Q: What does r2SCAN+rVV10//rev-vdW-DF2 give for CHC(C)C/Ru(10$\bar{1}$5) (remark: the same calculation in rev-vdW-DF2 missed its lab check)?
A: The formation energy (against CH4(g) and H2(g)) is 5.61 eV.

Q: What does harmonic transition-state theory on r2SCAN+rVV10//rev-vdW-DF2 give for the reaction Si2H6* → 2 SiH3* on Si-terminated tetragonal MoSi2(112) precovered with 16.9 Si per nm² (1.24 nm² cell) (remark: the same calculation in rev-vdW-DF2 missed its lab check on clean surfaces' barriers; the surface itself rearranges; the layer rearranges into a lower form than its reference; the layer has a lower arrangement that the search missed; counts from the reactant's rearranged layer)?
A: The log10 of the forward rate constant in s⁻¹ (200 °C) is 2.9, the log10 of the forward rate constant in s⁻¹ (300 °C) is 4.4, the log10 of the forward rate constant in s⁻¹ (400 °C) is 5.5 and the log10 of the backward rate constant in s⁻¹ (300 °C, per site at unit coverages) is -10.2.